formula & space group & case & theory & result \\
\hline
Ta2HfW3 & Cmmm & on the lattice of Ta2NbW3 & r2SCAN & mean distance to the closest neighbouring atom 2.753 angstrom; average Hf-site bond length (8 nearest neighbors) 2.827 angstrom \\
ordered Sc$_{0.5}$Al$_{0.5}$N & R-3m & applied [1-100]–[11-20] shear of +4.5% & r2SCAN & mean distance to the closest neighbouring atom 2.081 angstrom; minimum first-shell distance around Al 2.044 angstrom; d$_{max}$ from Al to its first coordination shell 2.130 angstrom \\
LaIrAs & I4$_{1}$md & +2% (100) biaxial strain, out-of-plane dimension fixed & r2SCAN & mean distance to the closest neighbouring atom 2.746 angstrom; minimum first-shell distance around As 2.482 angstrom; d$_{max}$ from As to its first coordination shell 2.511 angstrom \\
wurtzite ZnO & P63mc & -2.25% biaxial strain in the (10-10) plane, other dimensions held & r2SCAN & mean distance to the closest neighbouring atom 1.939 angstrom; minimum first-shell distance around Zn 1.939 angstrom; d$_{max}$ from Zn to its first coordination shell 1.951 angstrom \\
CuZnBi & F-43m & on the lattice of CuSnBi & PBEsol & mean distance to the closest neighbouring atom 2.847 angstrom; average Zn-site bond length (4 nearest neighbors) 2.847 angstrom \\
In$_{3}$AsS$_{2}$ & Immm & constrained to the Sc$_{3}$AsS$_{2}$ lattice & r2SCAN & mean distance to the closest neighbouring atom 2.629 angstrom; average In-site bond length (6 nearest neighbors) 2.652 angstrom \\
CaLaPdZn2 & Imm2 & +2.4% biaxial strain in the (100) plane, other dimensions held & r2SCAN & mean distance to the closest neighbouring atom 2.796 angstrom; minimum first-shell distance around La 3.086 angstrom; d$_{max}$ from La to its first coordination shell 3.921 angstrom \\
Sr3SeO6 & R-3 & on the lattice of Ba3SeO6 & PBEsol & mean distance to the closest neighbouring atom 2.080 angstrom; mean radius of the first coordination shell around the strontium site 2.799 angstrom \\
CaFe$_{2}$Al$_{3}$ & P4/mmm & constrained to the CaRu$_{2}$Al$_{3}$ lattice & r2SCAN & mean distance to the closest neighbouring atom 2.655 angstrom; average Fe-site bond length (8 nearest neighbors) 2.576 angstrom \\
Pt$_{2}$CdGa & P4/mmm & - & r2SCAN & mean distance to the closest neighbouring atom 2.699 angstrom; length of lattice vector a 2.921 angstrom; unit-cell edge length c 7.460 angstrom; average Cd-site bond length (12 nearest neighbors) 2.941 angstrom \\
Cs2SeI4 & I4/mmm & +3% biaxial strain in the (001) plane, other dimensions held & r2SCAN & mean distance to the closest neighbouring atom 3.179 angstrom; minimum first-shell distance around Cs 4.029 angstrom; d$_{max}$ from Cs to its first coordination shell 4.029 angstrom \\
Al$_{2}$B$_{2}$P$_{3}$As & P3m1 & applied [0001]–[11-20] shear of +3% & r2SCAN & mean distance to the closest neighbouring atom 2.124 angstrom; minimum first-shell distance around B 1.985 angstrom; d$_{max}$ from B to its first coordination shell 2.155 angstrom \\
Lu$_{3}$SnC & Pm-3m & constrained to the Sc$_{3}$SnC lattice & r2SCAN & mean distance to the closest neighbouring atom 2.449 angstrom; average Lu-site bond length (2 nearest neighbors) 2.261 angstrom \\
beta-cristobalite-type germanium oxide & I-42d & +3% (001) biaxial strain, out-of-plane dimension fixed & r2SCAN & mean distance to the closest neighbouring atom 1.750 angstrom; minimum first-shell distance around O 1.750 angstrom; d$_{max}$ from O to its first coordination shell 1.750 angstrom \\
Nb$_{3}$W & Pm-3n & applied [001]–[110] shear of +1.12% & r2SCAN & mean distance to the closest neighbouring atom 2.683 angstrom; minimum first-shell distance around Nb 2.609 angstrom; d$_{max}$ from Nb to its first coordination shell 3.208 angstrom \\
Pt4Ag & I4/m & on the lattice of Pt4Cu & r2SCAN & mean distance to the closest neighbouring atom 2.721 angstrom; average Ag-site bond length (12 nearest neighbors) 2.747 angstrom \\
Mg2Y3Sc & P4/mmm & +3% uniaxial strain along [100], other dimensions held & r2SCAN & mean distance to the closest neighbouring atom 3.355 angstrom; minimum first-shell distance around Y 3.348 angstrom; d$_{max}$ from Y to its first coordination shell 4.166 angstrom \\
Cu$_{7}$Si & Fm-3m & +1% strain along the [110] axis, no transverse cell relaxation & r2SCAN & mean distance to the closest neighbouring atom 2.534 angstrom; minimum first-shell distance around Si 2.534 angstrom; d$_{max}$ from Si to its first coordination shell 2.560 angstrom \\
Ba2ZnTe2F2 & P-4m2 & +2.25% shear strain between [001] and [100] & r2SCAN & mean distance to the closest neighbouring atom 2.665 angstrom; minimum first-shell distance around Te 2.687 angstrom; d$_{max}$ from Te to its first coordination shell 2.710 angstrom \\
Hg$_{7}$S$_{5}$Te$_{2}$ & R3m & constrained to the Cd$_{7}$S$_{5}$Te$_{2}$ lattice & r2SCAN & mean distance to the closest neighbouring atom 2.583 angstrom; average Hg-site bond length (4 nearest neighbors) 2.635 angstrom \\
Ba$_{4}$GeP & P4/mmm & applied [110]–[001] shear of +3.6% & r2SCAN & mean distance to the closest neighbouring atom 3.356 angstrom; minimum first-shell distance around P 3.346 angstrom; d$_{max}$ from P to its first coordination shell 3.397 angstrom \\
KSrCO$_{3}$F & P-6m2 & -3% (0001) biaxial strain, out-of-plane dimension fixed & r2SCAN & mean distance to the closest neighbouring atom 1.823 angstrom; minimum first-shell distance around K 2.878 angstrom; d$_{max}$ from K to its first coordination shell 2.941 angstrom \\
Ta$_{2}$WO$_{8}$ & Cm & +2.25% (001) biaxial strain, out-of-plane dimension fixed & PBEsol & mean distance to the closest neighbouring atom 1.923 angstrom \\
ZrPdGa & P-6m2 & constrained to the NbPdGa lattice & r2SCAN & mean distance to the closest neighbouring atom 2.633 angstrom; average Zr-site bond length (14 nearest neighbors) 2.892 angstrom \\